Calculated properties

| formula | case | method | remark | Hf 4f7/2 CLS relative to the substrate component [eV] | final-state term of ΔE_B(Hf 4f7/2) relative to the substrate peak [eV] |
|---|---|---|---|---|---|
| fluorinated (1̄11) face of monoclinic-phase HfO₂ carrying 18.3 fluorine atoms per square nanometer | surface Hf atom (bonded to 4 O and 4 F; 2.4 Å below the adsorbate-free surface's top heavy atom; one of 3 alike) beside intact adsorbed Ta(NMe2)5, 0.76 nm⁻² coverage | r²SCAN ΔSCF on r²SCAN+rVV10 geometries | its lab check passed, but had no case like this; the surface is metastable, as it has a lower form; a bond of the surface opens; less sure, as electrons probably drifted into a level that the hole pulls down; less sure for a transition metal in a compound | 0.73 | 0.10 |